Calculated properties

Q: What does r²SCAN give for the (100) facet of Sr2Fe2O5 (space group Fmmm)?
A: The surface energy σ is 1.00 J m⁻².

Task: estimate the r2SCAN+rVV10 result for the (112) facet of TiCu3 (space group Fm-3m).
Answer: surface energy σ 2.25 J m⁻²

Task: estimate the r²SCAN result for the (100) surface of antiperovskite La3InO (space group Pm-3m).
Answer: surface energy σ 0.90 J m⁻²

Q: What does r2SCAN+D4 give for the (0001) facet of Pt2Bi3Te (space group P-3m1)?
A: The surface energy σ is 0.41 J m⁻².

Task: estimate the r²SCAN result for the (201) facet of Sr3MgAu3 (space group C2/m).
Answer: surface energy σ 0.63 J m⁻²

Q: What does r2SCAN+rVV10 give for the (0001) facet of Hf2TaMn3 (space group P63/mmc)?
A: The surface energy σ is 2.63 J m⁻².

Q: What does r²SCAN give for the (100) facet of La8CrV7O32 (space group P1)?
A: The surface energy σ is 0.58 J m⁻².

Q: What does r²SCAN give for the (010) facet of Ga15Mo8BO48 (space group Fmm2) (remark: perhaps lowered by a distortion)?
A: The surface energy σ is 0.68 J m⁻².

Task: estimate the r2SCAN+rVV10 result for the (10-1) facet of BiIn7Se20 (space group Cm) (remark: perhaps lowered by a distortion).
Answer: surface energy σ 0.24 J m⁻²

Task: estimate the r2SCAN+rVV10 result for the (123) facet of Be2GeSiP4 (space group I-4) (remark: may be polar).
Answer: surface energy σ 1.50 J m⁻²

Task: estimate the r²SCAN result for the (311) surface of NaSrHfSbO6 (space group F-43m).
Answer: surface energy σ 1.62 J m⁻²

Task: estimate the r²SCAN result for the (021) facet of Pr2SiN3 (space group Cmce).
Answer: surface energy σ 1.03 J m⁻²

Task: estimate the r²SCAN result for the (21-30) facet of Hf2RuAl3 (space group P63/mmc).
Answer: surface energy σ 2.02 J m⁻²

Q: What does r2SCAN+rVV10 give for the (0001) surface of Y3Pd2 (space group R-3)?
A: The surface energy σ is 1.26 J m⁻².

Task: estimate the r²SCAN result for the (100) facet of chalcopyrite silver indium telluride (remark: perhaps lowered by a distortion).
Answer: surface energy σ 0.37 J m⁻²

Task: estimate the r²SCAN result for the (011) facet of Zn5Al7 (space group Pmm2).
Answer: surface energy σ 0.81 J m⁻²